Calculations on the (11-20) surface plane of CdScInO4 [R3m] (film 3.5 angstroms in thickness) with HSE06+D3(BJ) yield an electron affinity χ of 3.70 eV. Calculations on the (10-10) surface plane of Zn2SSe [P63mc] (film 16.8 angstroms in thickness) with PBE0@PBE yield an electron affinity χ of 3.24 eV. With rSCAN, we obtain for a Ga dopant on a Cr site (Ga_Cr) in a sheet of GeCrTe3 (on 1 of 6 sublattice sites) an electron affinity χ of 4.69 eV. Calculations on the (0 1 0) surface plane of monoclinic Li2ZrO3 (film 9.1 angstroms in thickness) with BLYP yield an electron affinity χ of 2.10 eV. With DFT-LDA, we obtain for a sheet of alpha-SnO [P4/nmm] (2 ML) an electron affinity χ of 3.78 eV. As measured, SnO (P4/nmm) has an electron affinity of 3.8 eV (printed film about 4 nm thick, UPS). Calculations on the (11-20) surface plane of YScInN3 [P3m1] (film 10.1 angstroms in thickness) with revPBE yield an electron affinity χ of 2.15 eV. Calculations on the (11-20) surface of MgCdZn2S4 [P3m1] (5.9 Å film) with r²SCAN yield an electron affinity χ of 3.29 eV. Calculations on a sheet of Sn2GeSe6 [C2/m] (2 ML) with r²SCAN+D3(BJ) yield an electron affinity χ of 5.53 eV. Calculations on the (11-20) surface of In3As2Sb [P3m1] (6.6 Å film) with GGA-PBE yield an electron affinity χ of 4.32 eV. With GGA-PBE, we obtain for the (11-20) surface plane of YScAlN3 [P3m1] (film 6.3 angstroms in thickness) an electron affinity χ of 1.92 eV. With PBE+D4, we obtain for a sheet of Tl2O [R-3m] (2 layers) an electron affinity χ of 3.70 eV. With GGA-PBEsol, we obtain for the (11-20) surface plane of CdSiCTe [R3m] (film 5.8 angstroms in thickness) an electron affinity χ of 4.49 eV. With AM05, we obtain for the (11-20) surface plane of CuNbO3 [R-3c] (film 5.1 angstroms in thickness) an electron affinity χ of 3.93 eV. With optB88-vdW, we obtain for a sheet of BiSbTe3 [R-3m] (1 ML) an electron affinity χ of 4.47 eV. With r²SCAN+D4, we obtain for a sheet of In4Se3S [Cm] (1 layer) (remark: doubtful) an electron affinity χ of 4.25 eV. Calculations on the (10-10) surface of LiCaP [P-62m] (12.0 Å film) with HSE06@PBE yield an electron affinity χ of 1.72 eV.